DFT results

monoclinic Cd2Sn3ZnO6 in No. 8, neutral copper in an interstitial position, 24-atom cell, from the pure elements | DFT (LDA) (remark: doubtful: it includes the strain energy of another functional's geometry) | formation energy E_f 1.3 eV
tetragonal La2NiN2 in No. 139, neutral nitrogen vacancy, 25-atom cell, from the pure elements | DFT-r2SCAN | formation energy E_f 3.1 eV
monoclinic Hf4Ta2Al3C3 in No. 15, neutral hafnium vacancy (site 1 of 2), 24-atom cell, from the pure elements | PET-OMat-S (machine-learned potential) | formation energy E_f 4.6 eV
tetragonal V2Ru in No. 139, neutral ruthenium vacancy, 27-atom cell, Ru-rich | DFT-PBEsol | formation energy E_f 3.2 eV
tetragonal YCu2Ga2 in No. 139, neutral yttrium antisite on the gallium site, 25-atom cell, from the pure elements | DFT-PBEsol | formation energy E_f 2.0 eV
trigonal CsNaPbF6 in No. 149, neutral native fluorine interstitial, 27-atom cell, from the pure elements | r2SCAN+rVV10 | formation energy E_f 0.2 eV
Ge3P4 in P-43m, neutral Ge-on-P antisite, 28-atom cell, Ge-rich | DFT-r2SCAN | formation energy E_f 0.9 eV
orthorhombic Y2Pt5Cu5 in No. 47, neutral hydrogen in an interstitial position, 24-atom cell, from the pure elements | mBEEF (remark: doubtful: it includes the strain energy of another functional's geometry) | formation energy E_f 0.5 eV
tetragonal SnGeSi4 in No. 119, neutral germanium antisite on the tin site, 30-atom cell, from the pure elements | DFT-HSE06 (remark: doubtful: it includes the strain energy of another functional's geometry) | formation energy E_f -0.4 eV
orthorhombic Fe2Pd7 in No. 69, neutral hydrogen in an interstitial position, 27-atom cell, Fe-rich | DFT-PBEsol | formation energy E_f -0.1 eV
hexagonal SnGe2C in No. 187, neutral tin vacancy, 32-atom cell, from the pure elements | r2SCAN+D3(BJ) | formation energy E_f 3.7 eV
monoclinic Ga3PAs2 in No. 6, neutral arsenic vacancy (site 1 of 4), 24-atom cell, from the pure elements | vdW-DF-cx (remark: doubtful: it includes the strain energy of another functional's geometry) | formation energy E_f 2.8 eV